DFT results

Q: What does optPBE-vdW give for the (110) surface of Ti2GeSi3 (Pmm2) (6.7 Å film)?
A: The density of states within about 0.2 eV of the Fermi level is 0.626 states/eV per atom.

Task: estimate the DFT (r2SCAN) result for HfVGe (P4/nmm).
Answer: density of states within about 0.2 eV of the Fermi level 0.391 states/eV per atom

Q: What does HISS+SOC give for the (100) surface of Ta2Nb (I4/mmm) (8.2 Å film)?
A: The density of states within about 0.2 eV of the Fermi level is 0.654 states/eV per atom.

Q: What does hybrid DFT (HSE06) give for Ti2In (11-20) (P63/mmc) (7.0 Å film)?
A: The density of states within about 0.2 eV of the Fermi level is 0.987 states/eV per atom.